DFT results

When an O atom (bonded to 1 In, 1 Ga and 1 Zn; 3.23 Å from the defect) at an O vacancy holding one H (charge -1; as H on metal; the missing O was bonded to 3 In and 1 Ga; nearest metals Ga at 2.0 Å, In at 2.2 Å, In at 2.3 Å, In at 2.7 Å and In at 3.0 Å) in amorphous InGaZnO4 of low density (5.53 g/cm³) is calculated with HSE06 on r²SCAN geometries (remark: such values missed their lab check; a learned potential made the glass; metals trap two of the electrons, and in HSE06 such forms are almost never as stable as charge +1), the ¹⁷O QCC (C_Q) is 4.29 MHz.

When an O atom (of a hydroxyl; neighbours Ga at 2.00 Å (which has 6 O), In at 2.18 Å (6 O), In at 2.51 Å (6 O); H at 0.993 Å; 0.99 Å from the defect) at interstitial H (charge +1; as a hydroxyl; nearest metals Ga at 2.4 Å, In at 2.6 Å, In at 2.6 Å, In at 2.9 Å and Ga at 3.2 Å) in a-InGaZnO (In:Ga:Zn = 4:1:1) is calculated with r2SCAN (remark: such values missed their lab check; a learned potential made the glass), the ¹⁷O QCC (C_Q) is -4.65 MHz and the asymmetry η_Q of the quadrupole coupling tensor is 0.06.

We ran LAK on r²SCAN geometries on an O atom (bonded to 3 Ga; 2.93 Å from the defect) at an O vacancy (charge +2; the missing O was bonded to 3 Ga; nearest metals Ga at 2.3 Å, Ga at 2.3 Å, Ga at 2.6 Å, Ga at 2.8 Å and Ga at 3.5 Å) in non-crystalline Ga-Zn oxide of metal composition Ga:Zn = 5:1 (remark: such values missed their lab check; a learned potential made the glass) and found that its ¹⁷O QCC (C_Q) is 5.94 MHz.

We ran HSE06 on r²SCAN geometries on an O atom (bonded to 2 In and 1 Zn; 3.78 Å from the defect) at interstitial H (charge +1; as a hydroxyl; nearest metals Zn at 2.3 Å, Zn at 2.4 Å, Zn at 2.5 Å, Zn at 2.6 Å and In at 2.7 Å) in a-InGaZnO (In:Ga:Zn = 1:1:4) (remark: such values missed their lab check; a learned potential made the glass) and found that its ¹⁷O QCC (C_Q) is 5.60 MHz.

When an O atom (bonded to 2 In and 1 Ga; 3.51 Å from the defect) at an O vacancy holding one H (charge +1; as H on metal; the missing O was bonded to 3 In; nearest metals In at 2.1 Å, In at 2.1 Å, In at 2.1 Å, Ga at 3.5 Å and In at 3.8 Å) in a-InGaZnO (In:Ga:Zn = 3:1:1) is calculated with r2SCAN (remark: such values missed their lab check; a learned potential made the glass), the ¹⁷O QCC (C_Q) is 4.28 MHz and the asymmetry η_Q of the quadrupole coupling tensor is 0.70.

We ran HSE06 on r²SCAN geometries on an O atom (bonded to 3 In and 1 Zn; 3.95 Å from the defect) at an O vacancy (charge 0; the missing O was bonded to 2 In and 1 Zn; nearest metals In at 1.7 Å, In at 1.9 Å, Zn at 2.1 Å, In at 3.4 Å and In at 3.5 Å) in amorphous In-Ga-Zn oxide (In:Ga:Zn = 10:1:1) (remark: such values missed their lab check; a learned potential made the glass; it may ionize in a larger cell) and found that its ¹⁷O QCC (C_Q) is -1.61 MHz.

When an O atom (bonded to 1 In and 2 Ga; 3.10 Å from the defect) at an O vacancy holding two H (charge 0; as two H on metals; the missing O was bonded to 1 In and 2 Ga; nearest metals Ga at 1.8 Å, In at 2.1 Å, Ga at 2.9 Å, Ga at 3.0 Å and Ga at 3.3 Å) in non-crystalline In-Ga oxide of metal composition In:Ga = 1:1 is calculated with r2SCAN (remark: such values missed their lab check; a learned potential made the glass; includes a lasting rearrangement of the glass), the ¹⁷O QCC (C_Q) is 5.69 MHz and the asymmetry η_Q of the quadrupole coupling tensor is 0.55.

When an O atom (bonded to 1 In, 2 Ga and 1 Zn; 3.64 Å from the defect) at interstitial H (charge -1; as a hydroxyl; nearest metals Zn at 2.6 Å, Ga at 2.6 Å, In at 2.8 Å, Ga at 2.9 Å and Zn at 3.3 Å) in a-InGaZnO (In:Ga:Zn = 3:2:1) is calculated with LAK on r²SCAN geometries (remark: such values missed their lab check; a learned potential made the glass; metals trap two of the electrons, and in HSE06 such forms are almost never as stable as charge +1; includes a lasting rearrangement of the glass), the ¹⁷O QCC (C_Q) is 3.01 MHz.

When an O atom (bonded to 2 In and 2 Zn at 1.92 to 2.27 Å) in a-InGaZnO (In:Ga:Zn = 4:2:3) (non-defective cell, melt-quench realization 4) is calculated with HSE06 on r²SCAN geometries (remark: such values missed their lab check; a learned potential made the glass; the sign means little, as η is near 1), the ¹⁷O QCC (C_Q) is -2.70 MHz.

We ran r²SCAN with semicore states on an O atom (bonded to 1 In, 1 Ga and 1 Zn at 1.83 to 2.11 Å) in amorphous In-Ga-Zn oxide (In:Ga:Zn = 1:4:1) (defect-free, quenched sample 1) (remark: such values missed their lab check; a learned potential made the glass) and found that its ¹⁷O QCC (C_Q) is 5.18 MHz.

When an O atom (bonded to 3 Ga at 1.81 to 1.88 Å) in non-crystalline Ga2O3 (non-defective cell, melt-quench realization 1) is calculated with HSE06 on r²SCAN geometries (remark: such values missed their lab check; a learned potential made the glass), the ¹⁷O QCC (C_Q) is 5.32 MHz.

We ran LAK on r²SCAN geometries on an O atom (bonded to 1 In, 2 Ga and 1 Zn; to 2 Ga and 1 Zn without the defect; 2.41 Å from the defect) at an O vacancy holding one H (charge -1; as H on metal; the missing O was bonded to 2 In, 1 Ga and 1 Zn; nearest metals In at 2.0 Å, In at 2.2 Å, Ga at 2.2 Å, Zn at 2.3 Å and Ga at 3.5 Å) in amorphous In-Ga-Zn oxide (In:Ga:Zn = 1:3:2) (remark: such values missed their lab check; a learned potential made the glass; metals trap two of the electrons, and in HSE06 such forms are almost never as stable as charge +1) and found that its ¹⁷O QCC (C_Q) is -2.97 MHz.

We ran r²SCAN with semicore states on an O atom (bonded to 3 In and 1 Zn at 1.98 to 2.20 Å) in amorphous In-Ga-Zn oxide (In:Ga:Zn = 3:1:2) (defect-free, quenched sample 3) (remark: such values missed their lab check; a learned potential made the glass) and found that its ¹⁷O QCC (C_Q) is 1.17 MHz.

We ran LAK on r²SCAN geometries on an O atom (bonded to 1 In and 3 Zn; 3.80 Å from the defect) at an O vacancy (charge +2; the missing O was bonded to 3 In and 1 Zn; nearest metals In at 2.0 Å, In at 2.2 Å, In at 2.6 Å, Zn at 2.8 Å and Zn at 2.9 Å) in non-crystalline In-Zn oxide of metal composition In:Zn = 1:3 (remark: such values missed their lab check; a learned potential made the glass; includes a lasting rearrangement of the glass) and found that its ¹⁷O QCC (C_Q) is 2.23 MHz.

When an O atom (bonded to 2 Ga and 2 Zn; 2.92 Å from the defect) at an O vacancy holding one H (charge +1; as H on metal; the missing O was bonded to 1 Ga and 3 Zn; nearest metals Zn at 1.7 Å, Zn at 1.8 Å, Zn at 2.6 Å, Ga at 3.2 Å and Ga at 3.2 Å) in non-crystalline Ga-Zn oxide of metal composition Ga:Zn = 1:1 is calculated with LAK on r²SCAN geometries (remark: such values missed their lab check; a learned potential made the glass; includes a lasting rearrangement of the glass), the ¹⁷O QCC (C_Q) is 2.25 MHz.

We ran LAK on r²SCAN geometries on an O atom (bonded to 1 In, 1 Ga and 2 Zn at 1.86 to 2.26 Å) in a-InGaZnO (In:Ga:Zn = 1:1:2) (non-defective cell, melt-quench realization 1) (remark: such values missed their lab check; a learned potential made the glass) and found that its ¹⁷O QCC (C_Q) is 1.63 MHz.